Computed values

compound, symmetry, system, experiment, theory, remark, result
Al3AsP2O12, C2, -, -, revPBE+D3(BJ), doubtful: it includes the strain energy of another functional's geometry, ΔH_mix relative to AlAsO4 (P3121) and AlPO4 (P3121) 0.898 meV per atom
Al3In, I4/mmm, "Sn atom occupying an Al lattice site (site 2 of 2), substituted fraction x = 1/24", -, rev-vdW-DF2, -, substitution energy 0.41 eV
TaNb2N3, Cm, "(010) facet, 4.4 Å thick film", -, GGA-PBE, -, N(E) within ~0.2 eV of EF 0.873 states/eV per atom
tetragonal BaO2, I4/mmm, "(001) surface, 13.7 Å film", -, r²SCAN, -, γ_surf 0.34 J m-2
SnSi4C5, R3m, "neutral Sn on the Si site (site 4 of 4), 40-atom host supercell", -, r2SCAN0, -, calculated largest energy gap near the Fermi level 2.899 eV; calculated occupied-unoccupied gap 2.899 eV
GeSb2Te4 (GST-124), R3m, "freestanding sheet, 1-layer", -, DFT-LDA, -, E_f -0.06 eV/atom
TiMoN, I41md, "(110) facet, 5.9 Å thick film", -, vdW-DF-C09, doubtful: it includes the strain energy of another functional's geometry, γ_surf 3.33 J m-2
Mg4Cd3O7, C2/m, -, -, r²SCAN, -, density 5.852 g/cc; avg. NN distance rNN 2.114 angstrom; a-axis lattice constant 9.970 angstrom; cell length b 4.476 angstrom; lattice parameter c 7.022 angstrom; conventional unit cell angle β 98.28 degrees
Li2AgSn2, I41/amd, "(001) facet, 9.9 Å thick film", -, PBE+D3, -, WF 4.07 eV
fcc nickel, -, "(111) facet, 12.2 Å thick film", -, GGA-PBE, -, net magnetization 0.67 μB/atom
In3GaAlSb5, R3m, "(11-20) facet, 4.5 Å thick film", -, GGA-PBE, doubtful: it includes the strain energy of another functional's geometry, γ_surf 0.31 J m-2
Pb8SSe3Te4, C2/m, "neutral S on the Se site (site 1 of 2), 32-atom host supercell", -, GGA-PBEsol, -, average outward relaxation of the first-neighbor shell around the defect -0.058 angstrom; maximum host-atom displacement 0.062 angstrom
ZrTiPt2Si4, Pm, -, -, PET-OMat-S (machine-learned potential), -, E_f -0.55 eV/atom
TaVN2, P-6, -, -, PET-MAD-S 1.6 (machine-learned potential), -, bulk modulus 308 GPa
AlAg, P4/mmm, -, -, GGA-PBE, -, c-axis resistivity scaling figure of merit (ρ0λ) 8.284 10⁻¹⁶ Ω m²
In4Al2As3Sb3, P3m1, "neutral Sb on the In site (site 1 of 4), 36-atom host supercell", -, GGA-PBEsol, doubtful, M_tot per cell 0.222 Bohr magnetons; maximum local spin moment 0.024 Bohr magnetons
GeSiCSn, R3m, "(11-20) facet, 7.5 Å thick film", -, GGA-PBEsol, -, ionization potential (IP) 4.55 eV
Ga3Al2As5, Cm, "Si substituting for Ga (site 2 of 2), 1 in 9", -, MACE-MPA-0 (machine-learned potential), -, substitution energy 0.78 eV
alpha-quartz germanium(IV) oxide, -, "(0001) facet, 7.7 Å thick film", "bulk GeO2 (hexagonal, quartz type, P3121): band gap 6.6 eV", PBE0@PBE, -, calculated Eg 5.10 eV
Sc2O3, R-3c, "(0001) surface, 9.4 Å film", "bulk Sc2O3 (cubic, Ia-3): band gap 6.0 eV", GGA-PBEsol, -, calculated Eg 4.12 eV
HfZrPbSiO8, I-4m2, -, -, GGA-PBEsol, -, density 7.115 g/cc; avg. NN distance rNN 1.879 angstrom; a-axis lattice constant 6.747 angstrom; lattice parameter c 6.490 angstrom; mean nearest-neighbour (NN) distance of zirconium for a coordination number of 4 2.061 angstrom; mean nearest-neighbour (NN) distance of hafnium for a coordination number of 4 2.175 angstrom
SnSiGe2, P3m1, "Sb atom occupying a Sn lattice site, x_Sb = 25%", -, GGA-PBE, -, "a-axis lattice constant 4.172 angstrom; lattice parameter c 6.881 angstrom; doped-site bond distance d_avg, averaged over the 4 nearest neighbours 2.665 angstrom; lattice volume change on a per-atom basis 0.485 %"
GaInO3, R3c, -, -, GGA-PBE, -, E_f -1.60 eV/atom
PtAuMg6, P-6m2, -, -, r²SCAN, -, N(E) within ~0.4 eV of EF 0.341 states/eV per atom
strontianite (strontium carbonate), Pnma, "(001) facet, 16.8 Å thick film", -, LAK, -, "calculated direct gap Eg,dir 4.439 eV"
In2GaSe2S, Cm, "freestanding sheet, 1-layer", -, PBEsol+D3, doubtful, ionization potential (IP) 5.93 eV
HgZnSSe, R3m, "neutral S vacancy, 28-atom simulation cell, with respect to the elemental phases", -, GGA-PBE, -, defect formation energy 1.33 eV
BaHgO2, R-3m, "(11-20) facet, 6.3 Å thick film", -, GGA-PBE, -, ionization potential (IP) 3.92 eV
rock-salt yttrium(III) nitride, Fm-3m, "(001) facet, 12.1 Å thick film", bulk YN (Fm-3m): band gap 1.5 eV, RPBE, -, calculated Eg 0.22 eV
In3Al2P2As3, R3m, -, -, SevenNet-l3i5+D3(BJ) (machine-learned potential), -, V/N 25.1 Å³/atom
ZrO2 (zirconium(IV) oxide), -, "film, in (100) orientation,, approximately 10 Å thick, with Se on the outermost O sites", -, TPSS, -, EA 4.98 eV
In2AlNP2, P3m1, "(11-20) facet, 7.7 Å thick film", -, GGA-PBEsol, -, ionization potential (IP) 5.38 eV